First-principles data

Calculations on ordered Sn0.25Si0.75C(11-20) (P3m1, No. 156) (6.4 Å slab) with PBE yield a mean distance to the nearest neighbour of 1.858 Å, a distance between the film's outermost nuclei of 5.657 Å and a shortest distance between two atoms of 1.765 Å.
Calculations on the cadmium mercury zinc sulfide Cd2Hg2ZnS5 (Imm2, No. 44) with PET-OMat-S (machine-learned potential) yield a volume of 25.2 Å³ per atom.
With PBEsol, we obtain for ordered Ge0.5Si0.5C(11-20) (R3m, No. 160) (H-terminated 7.9 Å slab) a distance between the film's outermost nuclei other than H of 6.395 Å and a shortest distance between two atoms other than H of 1.870 Å.
Calculations on SbGaSe2Te (R3m, No. 160) with PBE+D3(BJ) yield a volume of 25.1 Å³ per atom.